- Pt₂CuAl₆ (Immm), neutral Al on the Cu site, 36 atoms per supercell: DFT (r2SCAN) (remark: doubtful) density of states within about 0.4 eV of the Fermi level 0.366 states/eV per atom